DFT results

DFT-PBE gives Sn3Cd3Ni2PtAg in Pm, #6 a mean distance from Pt to its 10 nearest neighbours of 2.877 Å and a mean distance from Ag to its 10 nearest neighbours of 2.878 Å.

DFT-PBEsol predicts that Pd3PtGe4 in Pm has a mean distance from Pt to its 10 nearest neighbours of 2.725 Å and a mean distance from Pd to its 10 nearest neighbours of 2.723 Å.